First-principles data

We ran BEEF-vdW on rescaled rev-vdW-DF2 geometries on one molybdenum atom incorporated on the tungsten sublattice of tetragonal WSi2 at 3.1 Å below the silicon-terminated (112) face (remark: the same calculation in rev-vdW-DF2 missed its lab check on pure metals) and found that its substitution energy of Mo for W relative to bulk Mo and bulk W is -0.50 eV and its segregation energy ΔE_seg referenced to a like site 5.1 Å beneath the surface (negative values favour this site) is -0.01 eV.

When Pt_Ru in Ru(10-10) (site depth 4.6 Å) is calculated with r²SCAN+rVV10 on rescaled rev-vdW-DF2 geometries (remark: the same calculation in rev-vdW-DF2 missed its lab check on pure metals), the substitution energy of Pt for Ru relative to bulk Pt and bulk Ru is -0.08 eV.

When Br in place of one Si atom 2.3 Å below the Mo/Si-terminated tetragonal MoSi2(110) surface is calculated with rev-vdW-DF2 (remark: this method missed its lab check on pure metals), the substitutional formation energy E_f (μ_Br from gaseous HBr minus 1/2 H2, μ_Si from bulk solid Si) is 3.53 eV and the segregation energy ΔE_seg referenced to a like site 4.5 Å beneath the surface (negative values favour this site) is -0.29 eV.

We ran RPBE on rescaled rev-vdW-DF2 geometries on Si-terminated IrSi(011) with one Ir atom 0.8 Å below the surface replaced by S (axes b < a < c, S relaxes off the site) (remark: the same calculation in rev-vdW-DF2 missed its lab check on pure metals) and found that its S_Ir defect formation energy with chemical potentials from gas-phase H2S minus H2 for S and the elemental solid for Ir is 0.87 eV.

We ran BEEF-vdW on rescaled rev-vdW-DF2 geometries on Pt_Ir in Ir(100) (site depth 3.8 Å) (remark: the same calculation in rev-vdW-DF2 missed its lab check on pure metals; the real surface reconstructs, unlike this one) and found that its substitution energy of Pt for Ir relative to bulk Pt and bulk Ir is 0.20 eV.

When O substituting for one Si atom at a depth of 5.6 Å in Si-terminated ZrSi2(021) (axes c < a < b) is calculated with RPBE on rescaled rev-vdW-DF2 geometries (remark: the same calculation in rev-vdW-DF2 missed its lab check on pure metals), the O_Si defect formation energy with chemical potentials from gas-phase H2O minus H2 for O and the elemental solid for Si is 1.62 eV.

When the P_Si defect 5.1 Å beneath the Si/Ti-terminated (0001) surface of Ti5Si3 is calculated with rev-vdW-DF2 (remark: this method missed its lab check on pure metals), the ΔE_sub (P from PH3(g) − 3/2 H2(g), Si to Si(s)) is -1.35 eV.

When a ferromagnetic Co(0001) slab with one Mg-for-Co substitution 4.0 Å below the surface is calculated with rev-vdW-DF2 (remark: this method missed its lab check on pure metals), the ΔE for host + Mg(s) → host with Mg replacing one Co + Co(s, ferromagnetic) is 0.73 eV.

When Sn in place of one Pt atom 1.0 Å below the Si-terminated PtSi(011) surface (axes b < a < c, Sn relaxes off the site) is calculated with BEEF-vdW on rescaled rev-vdW-DF2 geometries (remark: the same calculation in rev-vdW-DF2 missed its lab check on pure metals), the substitution energy referenced to solid α-Sn and solid Pt is 1.13 eV.

When one F atom filling a single Si vacancy 4.9 Å beneath the Ni/Si-terminated (111) facet of NiSi (axes b < a < c) is calculated with r²SCAN+rVV10 on rescaled rev-vdW-DF2 geometries (remark: the same calculation in rev-vdW-DF2 missed its lab check on pure metals), the substitutional formation energy E_f (μ_F from gaseous HF minus 1/2 H2, μ_Si from bulk solid Si) is 2.66 eV.

We ran r²SCAN+rVV10 on rescaled rev-vdW-DF2 geometries on Hf substituting for one Si atom at a depth of 3.0 Å in Si-terminated NiSi2(111) (remark: the same calculation in rev-vdW-DF2 missed its lab check on pure metals) and found that its substitution energy of Hf for Si relative to bulk Hf and bulk Si is -0.09 eV and its segregation energy ΔE_seg referenced to a like site 4.6 Å beneath the surface (negative values favour this site) is -0.37 eV.

We ran BEEF-vdW on rescaled rev-vdW-DF2 geometries on Br substituting for one Al atom at a depth of 1.1 Å in Al-terminated Al3Ta(110) (Br relaxes off the site) (remark: the same calculation in rev-vdW-DF2 missed its lab check on pure metals; metastable, as the impurity lies lower away from the site) and found that its substitutional formation energy E_f (μ_Br from gaseous HBr minus 1/2 H2, μ_Al from bulk solid Al) is 2.05 eV and its segregation energy ΔE_seg referenced to a like site 4.0 Å beneath the surface (negative values favour this site) is -2.20 eV.

When a single Ta_Al defect 4.7 Å beneath the Al-terminated (001) surface of θ-CuAl2 is calculated with BEEF-vdW on rescaled rev-vdW-DF2 geometries (remark: the same calculation in rev-vdW-DF2 missed its lab check on pure metals), the substitution energy of Ta for Al relative to bulk Ta and bulk Al is 0.42 eV.

We ran RPBE on rescaled rev-vdW-DF2 geometries on F in place of one Rh atom 3.7 Å below the Rh(100) surface (remark: the same calculation in rev-vdW-DF2 missed its lab check on pure metals) and found that its substitutional formation energy E_f (μ_F from gaseous HF minus 1/2 H2, μ_Rh from bulk solid Rh) is 3.84 eV.

We ran PBEsol on r²SCAN geometries on an Na atom occupying an Ta site in amorphous Ta50N32O18 (mean over sites) (remark: not checked against measurements; a learned potential made the glass) and found that its E_sub (vs. bulk Na and bulk Ta) is 1.42 eV.

When the I_Al defect 4.2 Å beneath the Al/Ni-terminated (110) surface of NiAl is calculated with rev-vdW-DF2 (remark: this method missed its lab check on pure metals), the substitutional formation energy E_f (μ_I from gaseous HI minus 1/2 H2, μ_Al from bulk solid Al) is 4.39 eV.

When C_Mo in Mo(100) (site depth 4.6 Å) (C relaxes off the site) is calculated with BEEF-vdW on rescaled rev-vdW-DF2 geometries (remark: the same calculation in rev-vdW-DF2 missed its lab check on pure metals), the ΔE_f(C_Mo) vs. CH4(g) − 2 H2(g) and solid Mo is 3.87 eV.

We ran r²SCAN+rVV10 on rescaled rev-vdW-DF2 geometries on Ge in place of one Ru atom 2.1 Å below the Al/Ru-terminated RuAl(110) surface (remark: the same calculation in rev-vdW-DF2 missed its lab check on pure metals; the slab may have a lower magnetic state) and found that its substitution energy of Ge for Ru relative to bulk Ge and bulk Ru is 0.51 eV and its segregation energy ΔE_seg referenced to a like site 4.2 Å beneath the surface (negative values favour this site) is -0.44 eV.

We ran r²SCAN+rVV10 on rescaled rev-vdW-DF2 geometries on the S_Si defect 3.1 Å beneath the Ni-terminated (100) surface of δ-Ni2Si (axes b < a < c) (remark: the same calculation in rev-vdW-DF2 missed its lab check on pure metals; the clean slab may be magnetic) and found that its S_Si defect formation energy with chemical potentials from gas-phase H2S minus H2 for S and the elemental solid for Si is 1.54 eV.

We ran RPBE on rescaled rev-vdW-DF2 geometries on Si_Cu in Cu(100) (site depth 3.6 Å) (remark: the same calculation in rev-vdW-DF2 missed its lab check on pure metals) and found that its substitution energy of Si for Cu relative to bulk Si and bulk Cu is -0.24 eV and its segregation energy ΔE_seg referenced to a like site 5.4 Å beneath the surface (negative values favour this site) is 0.01 eV.

We ran PBEsol on r²SCAN geometries on an Rh atom occupying an Ta site in amorphous Ta75Si25 (mean over sites) (remark: not checked against measurements; a learned potential made the glass) and found that its E_sub (vs. bulk Rh and bulk Ta) is -1.00 eV.

When one B atom filling a single Si vacancy 1.9 Å beneath the Co/Si-terminated (110) facet of CoSi2 is calculated with r²SCAN+rVV10 on rescaled rev-vdW-DF2 geometries (remark: the same calculation in rev-vdW-DF2 missed its lab check on pure metals), the ΔE_sub (B from BH3(g) − 3/2 H2(g), Si to Si(s)) is 0.08 eV and the segregation energy ΔE_seg referenced to a like site 3.8 Å beneath the surface (negative values favour this site) is -0.41 eV.

We ran r²SCAN+rVV10 on rescaled rev-vdW-DF2 geometries on the Rh_Ti defect 1.0 Å beneath the Si-terminated (111) surface of C54-TiSi2 (axes a < b < c) (remark: the same calculation in rev-vdW-DF2 missed its lab check on pure metals; the clean surface is partly reconstructed) and found that its substitution energy of Rh for Ti relative to bulk Rh and bulk Ti is -0.19 eV and its segregation energy ΔE_seg referenced to a like site 4.7 Å beneath the surface (negative values favour this site) is -1.06 eV.

When an Nb atom occupying an W site in amorphous W2N (mean over sites) is calculated with r2SCAN (remark: not checked against measurements; a learned potential made the glass), the E_sub (vs. bulk Nb and bulk W) is -0.65 eV.